Simulation summary

the reaction Ir(C2H4)2(Cp)* → Ir(cyclo[CCHCHCHCH])(C2H4)2* + H* on Ir(211) precovered with 7.7 CO per nm², 1.82 nm² cell by r2SCAN+rVV10//rev-vdW-DF2 (remark: the same calculation in rev-vdW-DF2 missed its lab check on clean surfaces' barriers; the barrier may be far too high, as the top wasn't joined to the reactant; any barrier to entering the layer is left out; no saddle, as the path falls straight to the products) => barrier along the proposed path, relative to the gas-phase reactant -1.17 eV
gaseous Ti(C9H19O4Si2)2(OSiMe3)2 (C9H19O4Si2 has SMILES C[Si](C)(C)OC(=O)C=C([O-])O[Si](C)(C)C), from the solid, SG C2/c, 2 formula units in the primitive cell, packing transferred from the Zr analogue (hypothetical) by r2SCAN on an unrelaxed geometry taken from a crystal => S = 1 state energy relative to S = 0 246 kJ/mol